Calculated properties

the aqueous equilibrium [Bi(H2O)8]³⁺ + C5H7O2⁻ ⇌ [Bi(C5H7O2)(H2O)6]²⁺ + 2 H2O, ligand, in any protonation state: acetylacetonate
functional: r2SCAN-D4/SMD//B3LYP-D4 with no outer waters
remark: the same calculation in ωB97M-V/SMD missed its lab check; the method's mean absolute error on like measurements is 8.8 log units
log10 of the association constant at 25 °C: 17.9

gas-phase dissociative ionization e⁻ + EtCpH → C6H7 (SMILES [CH2]C1=CC=CC1) + CH3⁺ + 2 e⁻, parent molecule: 1-ethylcyclopentadiene
functional: r2SCAN-D4//ωB97X-D3(BJ)
thermochemical threshold at 0 K: 12.64 eV

low quartz (silicon dioxide), Cr-for-Si substitution (Cr(Si)), charge +1, spin 1/2, about C2 symmetry, nucleus: O with 2 Si at 1.60 to 1.62 Å, 3.54 Å from the atom with the most spin, mean of 2 alike
functional: DFT-HSE06
smallest-magnitude principal value of the ¹⁷O hyperfine tensor: -0.86 MHz
intermediate-magnitude principal value of the ¹⁷O hyperfine tensor: -0.93 MHz
largest-magnitude principal value of the ¹⁷O hyperfine tensor: -2.35 MHz
core-polarisation term of the isotropic ¹⁷O HFCC: 0.15 MHz

H + K system (two neutral atoms in free space), head-on impact, CM-frame energies, lowest electronic state obtained
functional: scalar-relativistic MP2
remark: not checked against measurements
minimum approach distance at an energy of 3000 eV: 0.0615 Å

gaseous NC4H8, name: the neutral radical of the pyrrolidino ligand
functional: binary-encounter-Bethe (BEB) theory on Hartree-Fock orbitals with an ωB97M-V threshold
remark: not checked against measurements
total EI cross section (70 eV): 11.6 Å²
total EI cross section (100 eV): 11.4 Å²
total EI cross section (200 eV): 9.16 Å²
total EI cross section (500 eV): 5.41 Å²
total EI cross section (1000 eV): 3.29 Å²

adsorbed layer of C atoms on Co/Si-terminated CoSi₂(110), lateral cell area: 1.21 nm²
functional: optB88-vdW//rev-vdW-DF2
remark: not checked against measurements; the surface itself rearranges; lies above a mixture of thinner and denser layers in rev-vdW-DF2
ΔEf per adsorbate at 4.9 nm^-2 vs. CH₄(g) and H₂(g), mean: 2.46 eV

the gas-phase dissociative electron attachment e⁻ + c-C3F6O → C2F3O (SMILES F[C]1OC1(F)F) + CF3⁻, parent molecule: hexafluoropropylene oxide
functional: ωB97M-V//ωB97X-D3(BJ)
remark: not checked against measurements
thermochemical threshold at 0 K: 2.44 eV

aqueous cleavage of the Si-O bond of C8H24O4Si4 (SMILES C[Si]1(C)O[Si](C)(C)O[Si:1](C)(C)[O:2][Si](C)(C)O1, between its mapped atoms) by acid hydrolysis with H3O⁺, explicit solvation by 3 further H2O, 1 mol dm⁻³ etchant, by an associative mechanism
functional: r2SCAN-D4/SMD//B3LYP-D4
remark: this method missed its lab check; probably too high, as the hydronium must stay beside the bond
free energy of the pre-reaction complex with respect to the isolated reactants at 25 °C: 20.7 kJ mol⁻¹
Gibbs free energy of the intermediate (adduct) relative to the separated reactants at 25 °C: 93.8 kJ mol⁻¹
free-energy change from the separated reactants to the second transition state (Si–O bond scission accompanied by hydrogen transfer) at 25 °C: 99.7 kJ mol⁻¹
Gibbs free energy of the product complex relative to the separated reactants at 25 °C: 37.8 kJ mol⁻¹

gaseous SnMe3(O2CH), name: (formato)trimethyltin
functional: ωB97X-D3(BJ)
zero-point energy EZP: 3.611 eV

B + Kr system (two neutral atoms in free space), classical trajectories on the repulsive branch of the lowest potential curve found, B impinging on stationary Kr, laboratory impact energy
functional: scalar-relativistic r2SCAN
remark: not checked against measurements
nuclear stopping power per unit atomic number density at 113 eV: 57.7 eV Å²
nuclear stopping power per unit atomic number density at 339 eV: 90.1 eV Å²
nuclear stopping power per unit atomic number density at 1129 eV: 130 eV Å²
nuclear stopping power per unit atomic number density at 3387 eV: 157 eV Å²

gas-phase oxidative addition Rh(C2H4)2(acac) + SiH4 → RhH(C2H4)2(SiH3)(acac), acac: acetylacetonate
functional: transition-state theory with Eckart tunneling on r2SCAN-D4//ωB97X-D3(BJ)
remark: the same calculation in ωB97M-V missed its lab check on rates; may be far slower at low pressure
log10 k_HPL at 100 °C (k in cm³/molecule/s): -16.3
log10 k_HPL at 200 °C (k in cm³/molecule/s): -15.7
log10 k_HPL at 300 °C (k in cm³/molecule/s): -15.3
log10 k_HPL at 400 °C (k in cm³/molecule/s): -15.0

Ru(0001), with a quarter layer of O in hcp hollows (2×2), reaction Ru(dmbd)(CO)3 → Ru(dmbd)(CO)2* + CO* (dissociative adsorption; dmbd = 2,3-dimethylbutadiene), 1.01 nm² cell
functional: r2SCAN+rVV10
remark: this method missed its lab check on barriers
Ea (relative to the adsorbed state): 0.80 eV
relative energy of the transition state (zero = separated reactants): -2.93 eV
ΔE‡_rev: 0.71 eV

gas-phase reaction MoOF4 + Si(NH2)(OSiH3)3 → MoO(NH2)F3 + SiF(OSiH3)3, second reactant: a molecular model of an amino group on oxide; surface modeled: silicon oxynitride
functional: ωB97M-V//ωB97X-D3(BJ)
Eckart κ(T) for the highest transition state at T = 100 °C: 1
Eckart κ(T) for the highest transition state at T = 200 °C: 1
Eckart κ(T) for the highest transition state at T = 300 °C: 1
Eckart κ(T) for the highest transition state at T = 400 °C: 1

gas-phase ion-pair formation e⁻ + RuCpMe → RuCp⁺ + CH3⁻ + e⁻
functional: ωB97M-V//ωB97X-D3(BJ)
remark: not checked against measurements
thermochemical threshold at 0 K: 8.56 eV

PbTaSe2 (P-6m2)
functional: PBEsol + Boltzmann transport with electron-phonon scattering
remark: the same calculation in r2SCAN missed its lab check on Hall coefficients for a constant mean free path; the lattice has imaginary phonons at 295 K in one or more functionals; so anisotropic that a polycrystal's value can lie far from the mean
ordinary RH at 295 K (H ∥ a, low-field limit, negative if electron-like): 2.53 ×10⁻¹⁰ m³/C
ordinary Hall coefficient R0 in the low-field limit (T = 295 K, H ∥ c, negative for electrons): 1.13 ×10⁻¹⁰ m³/C
ordinary ⟨RH⟩ (295 K, B → 0, orientation average): 2.06 ×10⁻¹⁰ m³/C
lattice-scattering-limited Hall mobility at 295 K based on averages over directions: 5.0 cm² V⁻¹ s⁻¹

MeCp adlayer on the Pt(111) surface, lateral cell area: 1.69 nm²
functional: r2SCAN+rVV10//rev-vdW-DF2
remark: not checked against measurements
ΔEf per adsorbate at 0.6 nm^-2 vs. CH₄(g) and H₂(g), mean: 4.70 eV
ΔEf per adsorbate at 1.2 nm^-2 vs. CH₄(g) and H₂(g), mean: 4.86 eV
ΔEf per adsorbate at 1.8 nm^-2 vs. CH₄(g) and H₂(g), mean: 4.91 eV
ΔEf per adsorbate at 2.4 nm^-2 vs. CH₄(g) and H₂(g), mean: 5.02 eV
ΔEf per adsorbate at 3.0 nm^-2 vs. CH₄(g) and H₂(g), mean: 5.58 eV
ΔEf per adsorbate at 4.1 nm^-2 vs. CH₄(g) and H₂(g), mean: 6.39 eV

a-InGaZnO (In:Ga:Zn = 2:1:3), In atom (neighbours O at 2.07, 2.09 and 2.12 Å; nearest metal In at 3.22 Å; 1.4 Å from the defect) with the most spin in its sphere at an O vacancy (charge +1; the missing O was bonded to 1 In and 2 Zn; nearest metals In at 1.4 Å, Zn at 2.5 Å, Zn at 2.8 Å, In at 3.0 Å and Zn at 3.2 Å)
functional: HSE06 on r2SCAN geometries
remark: a learned potential made the glass; this form is never the stable one in HSE06
s-orbital spin population in the atom's PAW sphere: 0.149 electrons
p-electron spin moment of the atom within its PAW sphere: 0.086 electrons
d spin density integrated over the atom's PAW sphere: 0.007 electrons

Ru + Lu system (two neutral atoms in free space), spin-polarized (unrestricted), lowest state found
functional: scalar-relativistic r2SCAN
spin-squared expectation value ⟨S²⟩ at 1.4 Å: 0.75
spin-squared expectation value ⟨S²⟩ at 1.5 Å: 0.75
spin-squared expectation value ⟨S²⟩ at 1.6 Å: 0.75
spin-squared expectation value ⟨S²⟩ at 1.8 Å: 0.76
spin-squared expectation value ⟨S²⟩ at 2 Å: 0.78

reaction Ir(EtCp)(chd)(g) + 9/4 CH3OH(g) → Ir(s) + 13/2 C2H4(g) + 9/4 CO(g), chd: 1,3-cyclohexadiene
functional: RPBE//rev-vdW-DF2
remark: this method missed its lab check, putting depositions too far uphill
reaction energy (electronic): 3.11 eV
Gibbs free energy change at 200 °C for gaseous reactants and products each at 1 bar: -1.86 eV
Gibbs free energy change at 300 °C for gaseous reactants and products each at 1 bar: -2.78 eV
Gibbs free energy change at 400 °C for gaseous reactants and products each at 1 bar: -3.69 eV

homogeneous gas-phase silylation step SiH₃N(CH₃)₂ + SiHCl₃ → SiH₃SiCl₃ + HN(CH₃)₂
functional: ωB97X-D3(BJ)
S(products) − S(reactants) at 298 K and 1 bar: 2.7 J/(mol K)
reaction zero-point energy change ΔE_ZPE: 4.4 kJ mol⁻¹

amorphous InGaZnO₄ quenched at 3 K/ps, O atom (bonded to 1 In and 2 Zn; 3.76 Å from the defect) at an O vacancy (charge +2; the missing O was bonded to 1 In, 1 Ga and 2 Zn; nearest metals Zn at 2.1 Å, Zn at 2.3 Å, In at 2.5 Å, Zn at 3.0 Å and Ga at 3.1 Å)
functional: HSE06 on r2SCAN geometries
remark: such values missed their lab check; a learned potential made the glass; includes a lasting rearrangement of the glass
C_Q(¹⁷O): 3.29 MHz

isolated Cu(ads) at step B (triangular microfacet) of Au(111)
functional: transition-state theory on RPBE with r2SCAN+rVV10's prefactor
remark: the same calculation in r2SCAN+rVV10 missed its lab check on barriers
single-path rate of terrace migration by hopping at 25 °C: 7.8e+10 s⁻¹

the gas-phase dissociative ionization e⁻ + BrCl → Br + Cl⁺ + 2 e⁻
functional: r2SCAN-D4//ωB97X-D3(BJ)
remark: not checked against measurements
thermochemical threshold at 0 K: 15.27 eV

clean NiSi(010) (Pnma setting, b the shortest axis), Ta atom (in Cl3Ta; bonded to 3 Cl, and to Si and 2 Ni of the surface) of reacted TaCl5 (split into Cl3Ta (on Ni and Si) and 2 × Cl (on Si)), at a coverage of 0.89/nm²
functional: r2SCAN on r2SCAN+rVV10 geometries
remark: the thin slab distorts; the surface is metastable, as it has a lower form; other products may be lower
ground-state QTAIM charge of Ta: 1.72 e
Q_Bader of Ta (final state, incl. core-hole charge): 1.17 e
Bader electrons gained by the adsorbate upon core-hole creation (overestimates the charge transfer): 1.35